{"compound": "β-Si₃N₄", "system": "Vac_N–Ti_Si pair, N site with Si coordination number 3 and average bond distance 1.73 Å, supercell moment 1 μB for charge 0, 0 μB for charge -1", "method": "DD-r2SCAN", "remark": "such barriers missed their lab check, and real ones can be far lower", "classical capture barrier from the configuration-coordinate curves (electron capture at charge 0) [eV]": 1.66, "Marcus capture barrier (electron capture at charge 0) [eV]": 1.79, "classical capture barrier from the configuration-coordinate curves (hole capture at charge -1) [eV]": 2.39, "Marcus capture barrier (hole capture at charge -1) [eV]": 1.66}